Simulation summary

formula & symmetry & theory & result \\
\hline
Ag6ZnIn & P4/mmm & r²SCAN & nearest-neighbour spacing d(Ag–Ag) 2.83 angstrom; shortest Ag–Zn bond length 2.86 angstrom; shortest Ag–In bond length 2.92 angstrom \\
HfSn2 & Cmcm & r²SCAN & nearest-neighbour spacing d(Sn–Sn) 2.94 angstrom; shortest Hf–Sn bond length 3.00 angstrom \\
Cs2BO2(OH) & Pnma & r²SCAN & shortest H–O bond length 0.99 angstrom; shortest B–O bond length 1.35 angstrom; shortest Cs–O bond length 2.89 angstrom \\
FrAg(NO3)2 & C2/m & r²SCAN & shortest N–O bond length 1.24 angstrom; shortest Ag–O bond length 2.28 angstrom; shortest Fr–O bond length 3.19 angstrom \\
PdPt3As & Cmcm & r²SCAN & shortest Pt–As bond length 2.47 angstrom; shortest Pd–As bond length 2.55 angstrom \\
Pt(HF2)F4 & C2/m & r2SCAN+rVV10 & shortest H–F bond length 1.15 angstrom; shortest Pt–F bond length 1.87 angstrom \\
C10H6Cl6CoN2 & P-4b2 & r2SCAN+rVV10 & shortest C–H bond length 1.08 angstrom; shortest C–N bond length 1.34 angstrom; nearest-neighbour spacing d(C–C) 1.39 angstrom; shortest C–Cl bond length 1.73 angstrom; shortest Co–N bond length 2.15 angstrom; shortest Co–Cl bond length 2.44 angstrom \\
Ti5VIr2 & P-4m2 & r²SCAN & shortest Ti–V bond length 2.45 angstrom; nearest-neighbour spacing d(Ti–Ti) 2.49 angstrom; shortest Ti–Ir bond length 2.74 angstrom \\
BiTiSbO6 & P312 & r²SCAN & shortest Ti–O bond length 1.97 angstrom; shortest Sb–O bond length 1.98 angstrom; shortest Bi–O bond length 2.39 angstrom \\
Ti3TeI4Br3 & P3m1 & r2SCAN+U+rVV10 & shortest Ti–Br bond length 2.62 angstrom; shortest Ti–Te bond length 2.77 angstrom; shortest Ti–I bond length 2.82 angstrom \\
Ti2Ni9Ru & P4/mmm & r²SCAN & nearest-neighbour spacing d(Ni–Ni) 2.52 angstrom; shortest Ti–Ni bond length 2.52 angstrom; shortest Ni–Ru bond length 2.53 angstrom \\
CaCo2SiB & I4mm & r²SCAN & shortest Co–B bond length 2.00 angstrom; shortest Co–Si bond length 2.20 angstrom; shortest Ca–Co bond length 2.97 angstrom \\
Zr3NiIrAuAl3 & P-6 & r²SCAN & shortest Ni–Al bond length 2.48 angstrom; shortest Au–Al bond length 2.74 angstrom; shortest Zr–Ir bond length 2.74 angstrom \\
Y2Pt4InAl & P-3m1 & r²SCAN & shortest Pt–Al bond length 2.66 angstrom; shortest Pt–In bond length 2.70 angstrom; shortest Y–Pt bond length 2.94 angstrom \\
Pt3CuB & C2/m & r²SCAN & shortest Pt–B bond length 2.13 angstrom; nearest-neighbour spacing d(Cu–Cu) 2.58 angstrom \\
BaSrZnIn & F-43m & r²SCAN & shortest Ba–In bond length 3.54 angstrom; shortest Ba–Zn bond length 3.54 angstrom; shortest Sr–Zn bond length 3.54 angstrom \\
LaCu2Zn4 & I4/mmm & r²SCAN & nearest-neighbour spacing d(Zn–Zn) 2.54 angstrom; nearest-neighbour spacing d(Cu–Cu) 2.56 angstrom; shortest La–Zn bond length 2.90 angstrom \\
Li2PuZr2S6 & C2/m & r²SCAN & shortest Li–S bond length 2.58 angstrom; shortest Zr–S bond length 2.58 angstrom; shortest Pu–S bond length 2.75 angstrom \\
La2YAg6 & P6/mmm & r²SCAN & nearest-neighbour spacing d(Ag–Ag) 2.73 angstrom; shortest Y–Ag bond length 3.27 angstrom; shortest La–Ag bond length 3.31 angstrom \\
Sr3Ga10GeO20 & C2/m & r²SCAN & shortest Ga–O bond length 1.81 angstrom; shortest Ge–O bond length 1.87 angstrom; shortest Sr–O bond length 2.49 angstrom \\
MgInRhO4 & P4122 & r²SCAN & shortest Mg–O bond length 2.00 angstrom; shortest Rh–O bond length 2.06 angstrom; shortest In–O bond length 2.16 angstrom \\
Rb3ZrF7 & Cm & r²SCAN & shortest Zr–F bond length 2.08 angstrom; shortest Rb–F bond length 2.72 angstrom \\
Gd5Au2Sb & I4/mcm & r²SCAN & nearest-neighbour spacing d(Au–Au) 2.93 angstrom; shortest Gd–Au bond length 3.07 angstrom; shortest Gd–Sb bond length 3.31 angstrom \\
MgPtSn2 & P21/m & r²SCAN & shortest Pt–Sn bond length 2.77 angstrom; shortest Mg–Pt bond length 2.88 angstrom \\